DFT results

- PbSnS2 (Amm2), sheet, 1 layer: r²SCAN+rVV10 (remark: doubtful) VBM depth below vacuum 4.08 eV
- HfO₈Sn₃ (#65), point defect Al_{Sn} (site 1 of 2), site fraction 1/6: DFT (r2SCAN) (remark: doubtful: the moment doesn't fit the electron count, so bands are partly filled on this k-mesh) net spin magnetization integrated over the cell 0.875 μ_B, highest spin magnetic moment among all atomic sites 0.129 μ_B
- TaN (tantalum nitride) (#189), point defect V_{Ta}× (3-fold site), 36-site supercell: DFT (PBEsol) near-Fermi-level density of states (DOS, window half-width ≈ 0.4 eV) 0.205 states/eV per atom
- ordered MoSe₀.₅Te₁.₅ (#156), point defect Bi_{Se}, site fraction 1/4: r²SCAN+D3(BJ)-ATM substitution energy E_sub 1.95 eV
- LaNb₂O₈Y (#5), point defect V_{O}× (site 1 of 4), pure-element reservoirs, 24-atom supercell: DFT (PBE) formation energy E_f 5.69 eV
- CoCuNi (110) surface (#107), film 8.7 angstroms in thickness: DFT (PBE) net magnetization 0.79 μB/atom
- La₂O₃ (lanthanum oxide) (#191), point defect V_{O}×, biaxially strained by +2% in the (0001) plane, cell of 30 atoms: PBE+D3(BJ) (remark: doubtful: the moment doesn't fit the electron count, so bands are partly filled on this k-mesh) net spin magnetization integrated over the cell 0.943 μ_B, highest spin magnetic moment among all atomic sites 0.221 μ_B
- ordered W₀.₅Mo₀.₅S₂, point defect V_{Mo}× in a sheet, 36-site supercell: hybrid DFT (HSE06) conduction band minimum below the vacuum level 5.36 eV
- AsB₂N (#156): DFT (PBE) lattice parameter a 3.016 Å, length of lattice vector c 5.034 Å, mass density 4.630 g/cm³, average nearest-neighbor distance 1.733 Å, mean As–neighbor distance (4 nearest neighbors) 1.981 Å
- AlIr, thin (110)-oriented layer, roughly 11 Å in thickness, outermost Al sites occupied by Pt: DFT (PBE) (remark: doubtful) near-Fermi-level density of states (DOS, window half-width ≈ 0.2 eV) 0.544 states/eV per atom
- ordered Sn₀.₅Ge₀.₅O₂ (#65), point defect V_{O}× (next to 2 Ge and 1 Sn), pure-element reservoirs, 24-atom supercell: DFT (PBEsol) formation energy E_f 3.89 eV
- CGeSi₁₄ (#6): MACE-MPA-0 (machine-learned potential) atomic volume 19.3 Å³ per atom